Computed values

According to LAK on r2SCAN geometries, an O atom (bonded to 1 In, 1 Ga and 1 Zn; 3.03 Å from the defect) at an O vacancy holding one H (charge +1; as H on metal; the missing O was bonded to 2 In and 2 Zn; nearest metals Zn at 1.8 Å, Zn at 1.8 Å, In at 2.6 Å, In at 2.7 Å and Ga at 2.8 Å) in amorphous InGaZnO4 (cooled at 270 K/ps) (remark: such values missed their lab check; a learned potential made the glass) has a ¹⁷O QCC (C_Q) of 4.90 MHz.